Calculated properties

RuAg₂Br₆ (R-3) by DFT-LDA → magnetic moment per atom 0.1 μB per atom
GeFe₂O₄ (Fd-3m), -3% biaxial (111) strain at constant perpendicular cell length by DFT (PBEsol) → magnetic moment per atom 1.1 μB per atom
Co₂Pu (Fd-3m) by DFT-LDA (remark: doubtful) → magnetic moment per atom 1.1 μB per atom
FeUS₃ (Cmcm), uniaxial [001] strain of +2.4%, laterally clamped by HSE06 hybrid DFT (remark: doubtful: the cell isn't fully relaxed) → magnetic moment per atom 1.2 μB per atom
GaFe (Pm-3m) by DFT-LDA → magnetic moment per atom 0.3 μB per atom
CrZr₅ (Cmmm) by WC → magnetic moment per atom 0.3 μB per atom
Mn₄Sc₂SiGeC₂ (Amm2) by DFT (PBEsol) → magnetic moment per atom 0.4 μB per atom
NiSbO₂ (C222₁), ferromagnetic (001) planes stacked antiferromagnetically by DFT-LDA → magnetic moment per atom 0.0 μB per atom